Simulation summary

Formula	Symmetry	System	Theory	Result
Ti2PdZn	F-43m	Mn substituting for Ti (next to 4 Pd and 4 Ti), 1 in 16	HSE12s	density of states within about 0.4 eV of the Fermi energy 0.550 states/eV per atom; spin polarization ratio near the Fermi energy 15.05 %; total magnetization of the cell 25.24 Bohr magnetons; largest local spin magnetic moment μ<sub>spin</sub> 4.510 Bohr magnetons
Ti<sub>5</sub>Mo<sub>3</sub>N<sub>4</sub>	Pmm2	neutral Ti self-interstitial, simulation box of 24 atoms	r2SCAN meta-GGA	density of states within about 0.4 eV of the Fermi energy 0.574 states/eV per atom
ZrCrB	P4/nmm	-	DFT (PBEsol)	V/N 13 A^3/atom
LaY<sub>14</sub>Zr	P4/mmm	neutral vacant Y site (site 5 of 5), simulation box of 32 atoms	r2SCAN meta-GGA	mean radial shift ⟨Δr⟩ of the defect's first neighbours (negative if inward) -0.033 Å; maximum host-atom displacement 0.693 Å
Y<sub>2</sub>Fe<sub>2</sub>CSi<sub>2</sub>	C2/m	neutral vacant Fe site, simulation box of 28 atoms	HSE12	density of states within about 0.4 eV of the Fermi energy 0.258 states/eV per atom
VPd	Pnma	(100) surface, 9.2 Å film	HSE06 hybrid DFT	computed E<sub>gap</sub> 0.0 eV
Rh<sub>4</sub>Zn<sub>2</sub>SnSi	P4/mmm	Bi incorporated on the Sn sublattice, 1 in every 4 substituted	DFT-LDA	density of states within about 0.4 eV of the Fermi energy 0.348 states/eV per atom
Ba<sub>2</sub>IrO<sub>4</sub>	I4/mmm	F incorporated on the O sublattice (next to 1 Ir), 1 in every 20 substituted	DFT (PBEsol)	density of states within about 0.4 eV of the Fermi energy 0.407 states/eV per atom
NaCdAs	F-43m	(110) surface, 9.2 Å film	r2SCAN meta-GGA	ionization potential 3.7 eV
La<sub>2</sub>Ir<sub>4</sub>AsP<sub>3</sub>	P-4m2	neutral Ir self-interstitial, simulation box of 30 atoms	mBEEF	density of states within about 0.4 eV of the Fermi energy 0.399 states/eV per atom
SrCaMg<sub>4</sub>Ag<sub>2</sub>	Pmm2	-	DFT (PBEsol)	V/N 25 A^3/atom
In2Al2P3As	Cmm2	neutral Al-on-In antisite, 32-atom cell	r2SCAN meta-GGA	computed largest energy gap near the Fermi level 1.635 eV; computed HOMO-LUMO gap 1.635 eV